Simulation summary

FLuMoO4 (P-1)
functional: PBEsol
formation enthalpy: -2.8 eV atom⁻¹

Al3IrNi2Y3 (P-62m)
functional: SCAN
electronic density of states near the Fermi level (within about 0.2 eV): 0.723 states/eV per atom

AlBaInTe4 (P4/nbm)
functional: PBEsol
calculated minimum direct energy gap: 1.008 eV

Co2N (Pnnm)
functional: PET-OMat-S (machine-learned potential)
remark: without LO-TO splitting
highest Γ-point phonon frequency: 630 cm^-1